Computed values

AgBaZn3 in Fmm2, orthorhombic by DFT (r2SCAN) → density of electronic states at ε_F 0.51 per eV per atom
Sb5Se in Imm2, orthorhombic by r2SCAN+rVV10 → density of electronic states at ε_F 0.50 per eV per atom